DFT results

According to LDA, cubic PtBiS (P213) has a DOS near EF (about ±0.4 eV) of 0.435 states/eV per atom.
According to r²SCAN, tetragonal Pb3SnSeTe3 (P4/mmm) (+3% biaxial strain parallel to (001)) has a volume of 35 Å^3/atom.
According to LDA, orthorhombic Ca3Pd6SnPb2 (Immm) has a DOS near EF (about ±0.4 eV) of 0.471 states/eV per atom.
According to rev-vdW-DF2, BN (P63/mmc) (started as NiAs type) has a total energy with respect to the P63/mmc structure of 1767 meV/atom.